Computed values

With HSE06, we obtain for P substituting for N (3-fold site) in Ca3TaNb3N8 (R-3m) (12.5% P) a DOS near E_F (about ±0.4 eV) of 0.196 states/eV per atom.
With r²SCAN, we obtain for the Al_Sn defect in Ti-V-Sn compound TiV5Sn2 (#115) (1 out of 8) a DOS near E_F (about ±0.4 eV) of 1.302 states/eV per atom.
With r²SCAN, we obtain for the V_Zr^× defect in Hf-Zr-Ag compound HfZrAg (#129) (supercell size: 24 atoms) a DOS near E_F (about ±0.4 eV) of 0.914 states/eV per atom.
Calculations on the S_N defect (site 2 of 3) in Hf3Zr2TiN6 (hafnium zirconium titanium nitride) (#164) (1 out of 24) with r²SCAN yield a DOS near E_F (about ±0.4 eV) of 0.312 states/eV per atom.
With HSE06, we obtain for Sr3ZrAl2O9 (strontium zirconium aluminum oxide) (#164) a DOS near E_F (about ±0.4 eV) of 0.392 states/eV per atom.
With MVS, we obtain for C substituting for B (3-fold site) in YNiB4 (I4/mmm) (1 in 16) a DOS near E_F (about ±0.4 eV) of 0.267 states/eV per atom.
Calculations on the v_N^× defect (site 3 of 3) in VNb4C2N3 (#38) (supercell size: 50 atoms) with r2SCAN+SOC yield a DOS near E_F (about ±0.4 eV) of 0.475 states/eV per atom.
Calculations on the Ru_Mg defect in AlB2-type MgB2 (#191) (1 out of 18) with GGA-PBEsol yield a DOS near E_F (about ±0.4 eV) of 0.235 states/eV per atom.
With r2SCAN-L, we obtain for Ru2RhNi2Al5 (P4mm) a DOS near E_F (about ±0.4 eV) of 0.456 states/eV per atom.
Calculations on a neutral W-on-Ta antisite (site 1 of 3) in Ta3NbW2Ru2 (Pmm2) (32-atom cell) with GGA-PBEsol yield a DOS near E_F (about ±0.4 eV) of 0.594 states/eV per atom.
Calculations on the Sb_Bi defect (5-fold site) in Au-Sn-Bi compound AuSnBi2 (#129) (1 out of 16) with r2SCAN+rVV10 yield a DOS near E_F (about ±0.4 eV) of 0.500 states/eV per atom.
Calculations on the Zr_V defect in spinel VMg2O4 (1 out of 4) with r²SCAN yield a DOS near E_F (about ±0.4 eV) of 0.177 states/eV per atom, a spin polarization near E_F of 99.97 %, a total spin magnetic moment of the cell of 3 μB and a maximum site-projected spin moment of 0.891 μB.
With GGA-PBEsol, we obtain for the Ag_Ni defect in SrNi2Ge (strontium nickel germanide) (#194) (1 out of 16) a DOS near E_F (about ±0.4 eV) of 0.603 states/eV per atom.
With GGA-PBEsol, we obtain for Ti5CuSb2 (titanium copper antimonide) (#140) a DOS near E_F (about ±0.4 eV) of 1.167 states/eV per atom.
Calculations on the Pt-Ni-Cu-Al compound Pt2NiCuAl6 (#156) with optB88-vdW yield a DOS near E_F (about ±0.4 eV) of 0.206 states/eV per atom.
Calculations on the Sn_Zn defect in Mg-Zn compound Mg5Zn3 (#193) (1 out of 12) with r²SCAN yield a DOS near E_F (about ±0.4 eV) of 0.350 states/eV per atom.
With r²SCAN, we obtain for the Ir_V defect in B2 RuV (#221) (1 out of 16) a DOS near E_F (about ±0.4 eV) of 1.137 states/eV per atom.
Calculations on La2NiGa10 (I4/mmm) with LDA yield a DOS near E_F (about ±0.4 eV) of 0.245 states/eV per atom.
With MS-B86bl, we obtain for ZrTa2Ge6 (zirconium tantalum germanide) (#21) a DOS near E_F (about ±0.4 eV) of 0.276 states/eV per atom.
With LAK, we obtain for the Sr-Mg-Pt compound SrMg11Pt (#2) a DOS near E_F (about ±0.4 eV) of 0.455 states/eV per atom.
Calculations on the Ca-Ni-Zn compound Ca2NiZn7 (#21) with MS0 (remark: doubtful) yield a DOS near E_F (about ±0.4 eV) of 0.430 states/eV per atom.
Calculations on the B_i^× defect in Ca8Sb5P (#82) (supercell size: 28 atoms) with r²SCAN yield a DOS near E_F (about ±0.4 eV) of 0.357 states/eV per atom.
Calculations on the C_i^× defect in Nb-W compound Nb3W5 (#229) (supercell size: 32 atoms) with r2SCAN+D3(BJ) yield a DOS near E_F (about ±0.4 eV) of 0.461 states/eV per atom.
With r²SCAN, we obtain for the V_Zn^× defect (8-fold site) in Ca-Ag-Zn compound Ca2AgZn5 (#11) (supercell size: 32 atoms) a DOS near E_F (about ±0.4 eV) of 0.455 states/eV per atom.